DFT results

the reaction HCOOH* → COOH* + H* on Ru(0001) precovered with 9.8 CO per nm², 1.02 nm² cell by RPBE//rev-vdW-DF2 -> activation barrier relative to the adsorbed reactant 1.33 eV, reverse reaction barrier with respect to separately adsorbed products 1.02 eV, transition-state energy relative to that on the clean surface, both referenced to the gas phase 0.88 eV
the reaction CH3CH2CH2* → CH3CHCH2* + H* on Mo(321) by r²SCAN+rVV10//rev-vdW-DF2 (remark: the same calculation in rev-vdW-DF2 missed its lab check) -> activation barrier relative to the adsorbed reactant 0.16 eV